Calculated properties

Compound, Space group, Functional, Remark, Result
Ti₄Fe₃Ni, Pmmm, r2SCAN, -, magnetic moment 0.18 μB/atom
LiVOsGe, F-43m, r2SCAN, -, formation energy -0.37 eV/atom
YTa(PO4)2(SO4), Cc, r2SCAN, -, volume 15.4 Å³/atom
Zr₇O₈N₄, P-1, r2SCAN, -, bulk modulus 186 GPa
SrCaPdAg, F-43m, r2SCAN, -, formation energy -0.41 eV/atom
Ni₃Zn₂B, C2/m, r2SCAN, -, absorption of a small sphere in water (400 to 700 nm) 20 μm²/μm³; absorption of a small sphere in water (700 to 1350 nm) 5.9 μm²/μm³
CsHgIn₂Br₈, R-3, r2SCAN+rVV10, -, magnetic moment 0.00 μB/atom
MnGaB, Cmmm, r2SCAN, -, magnetic moment 0.00 μB/atom
CdAuO₂, P-1, r2SCAN, -, electron mass (at 2° from the normal to the ab plane) 0.25 m_e; electron mass (at 5° from [110]) 0.40 m_e; electron mass (at 22° from [1−10]) 1.4 m_e
RhIrZn6, Pmm2, r2SCAN, -, resistivity times mean free path along worst axis 18.9 ×10⁻¹⁶ Ω m²
CaCu₃Se₃, R-3, r2SCAN, -, mean Bader charge (Ca) 1.47 e; mean Bader charge (Cu) 0.42 e; mean Bader charge (Se) -0.91 e
MgB₂O₄, Pbcn, r2SCAN, -, electron mass (along c) 0.40 m_e; electron mass (along b) 0.57 m_e; electron mass (along a) 0.57 m_e
Rb₃NaMn₂O₈, P-3m1, r2SCAN+U shifted to the HSE06 gap, -, refractive index at 589 nm (across c) 2.03; refractive index at 589 nm (along c) 2.14
Na₃Co₅O₁₀, Cm, r2SCAN+U, -, volume 10.4 Å³/atom
Nb₂CP MAX phase, -, r2SCAN, -, interband ε2 (0.5 eV) 35; interband ε2 (0.75 eV) 43; interband ε2 (1 eV) 35; interband ε2 (1.25 eV) 33; interband ε2 (1.5 eV) 24; interband ε2 (2 eV) 20
Nb₅Ru₁₀AlB₄, P4/m, r2SCAN, -, interband ε2 (0.5 eV) 30; interband ε2 (0.75 eV) 13; interband ε2 (1 eV) 11; interband ε2 (1.25 eV) 16; interband ε2 (1.5 eV) 23; interband ε2 (2 eV) 29
TiRh₄In₃, I4/mmm, r2SCAN, -, volume 16.0 Å³/atom
Ti₃Ni₁₂Ga, P-6m2, r2SCAN, -, states at the Fermi level per eV per atom of its element (Ti 3d) 0.080; states at the Fermi level per eV per atom of its element (Ni 3d) 0.63; states at the Fermi level per eV per atom of its element (Ga 4s) 0.010; states at the Fermi level per eV per atom of its element (Ga 4p) 0.052
Ba₈H₂As₄O, I4/mmm, r2SCAN+rVV10 shifted to the HSE06 gap, -, calculated onset above band gap 0.03 eV; onset of direct absorption at 10 per μm 2.34 eV; direct absorption at 589 nm 7.0 per μm; efficiency of an ideal solar cell 0.5 μm thick by direct absorption 31.0 %
Sr₃ZnSi₂, P2₁/c, r2SCAN, -, electron density of states mass 2.6 m_e; effective density of conduction states at 300 K 1.1e+20 per cm³; distance to the next conduction band 0.00 eV; hole mass 2.9 m_e; hole density of states mass 5.8 m_e; effective density of valence states at 300 K 3.5e+20 per cm³
BaSrZrS4, I4mm, r2SCAN+rVV10, -, electron effective mass 0.29 m_e
Ba₄BiO₆, R-3c, r2SCAN, -, elastic constant (C11) 111 GPa; elastic constant (C12) 55.3 GPa; elastic constant (C13) 50.0 GPa; elastic constant (C33) 172 GPa; elastic constant (C44) 34.0 GPa; elastic constant (C14) 3.5 GPa
Ba₂SrB₁₈, P4/mmm, r2SCAN, -, bulk modulus 151 GPa
Lu₃TaO₇, P-1, r2SCAN, -, nearest neighbours (Ta–O) 1.95 Å; nearest neighbours (Lu–O) 2.14 Å
BaYIn, P4/nmm, r2SCAN, -, absorption of a small sphere in water (400 to 700 nm) 20 μm²/μm³; absorption of a small sphere in water (700 to 1350 nm) 5.6 μm²/μm³
ZnBeTe₂, P-4m2, r2SCAN+rVV10 shifted to the HSE06 gap, -, refractive index at long wavelengths 2.68; electronic permittivity 7.19; refractive index at 589 nm 2.88; birefringence at long wavelengths 0.019; birefringence at 589 nm 0.017; onset of direct absorption at 1 per μm 3.07 eV
Ag4Au4Ga, I4/mmm, r2SCAN, -, "electrons per atom (filled shells, Ag 4d) 9.8; band centre from the Fermi level (filled shells, Ag 4d) -4.88 eV; electrons per atom (filled shells, Au 5d) 9.8; band centre from the Fermi level (filled shells, Au 5d) -4.44 eV; electrons per atom (filled shells, Ga 4s) 1.5; band centre from the Fermi level (filled shells, Ga 4s) -6.54 eV"
CaHf5N6, C2/m, r2SCAN, -, plasma frequency 5.96 eV; rms Fermi velocity 8.27 ×10⁵ m/s; resistivity times mean free path 12.1 ×10⁻¹⁶ Ω m²; lowest plasma frequency 5.30 eV; highest plasma frequency 6.60 eV; resistivity times mean free path along best axis 10.2 ×10⁻¹⁶ Ω m²
ScPd2In2, P-3m1, r2SCAN, -, mean Bader charge (Sc) 1.62 e; mean Bader charge (Pd) -1.09 e; mean Bader charge (In) 0.27 e
ScAuZn, P-62m, r2SCAN, -, states at the Fermi level 0.78 per eV per atom
MoMn2Ni9, P4/mmm, r2SCAN, "metallic, and in good metals electrons carry most of the heat", bulk over shear modulus 1.98; longitudinal sound speed 6.20 km/s; transverse sound speed 3.40 km/s; mean sound speed 3.79 km/s; Debye temperature 503 K; minimum lattice thermal conductivity 1.4 W/(m K)
SrCaSn, P4/nmm, HSE06, -, calculated band gap 0.61 eV